r2SCAN + spin-orbit coupling gives hole-type charge carriers in trigonal F$_9$GaSc$_2$ in P$\bar{3}$m1, No. 164 a thermoelectric power at 600 K and a carrier density of 1e+18 cm⁻³ of 868 μV/K, a thermoelectric power at 600 K and a carrier density of 1e+19 cm⁻³ of 669 μV/K, a thermoelectric power at 600 K and a carrier density of 1e+20 cm⁻³ of 471 μV/K and a thermoelectric power at 600 K and a carrier density of 1e+21 cm⁻³ of 272 μV/K.
r2SCAN+rVV10 and r2SCAN gives Sn2SeS3 in Cm (remark: signs depend on the cell's orientation) a piezoelectric strain constant d11 of -1.7 pC/N, a piezoelectric strain constant d12 of -0.2 pC/N, a piezoelectric strain constant d13 of 0.7 pC/N, a piezoelectric strain constant d15 of -0.7 pC/N, a piezoelectric strain constant d24 of -0.5 pC/N and a piezoelectric strain constant d26 of -4.2 pC/N.